Simulation summary

Crystal, Space group, Theory, Density-of-states mass of the electrons in HSE06 [mₑ]
Al2Si7C7N2, Cmc21, "HSE06 with spin-orbit coupling where it matters, at 300 K", 0.77
cubic zinc hexafluorogermanate (ZnGeF6), Fm-3m, "HSE06 with spin-orbit coupling where it matters, at 300 K", 0.45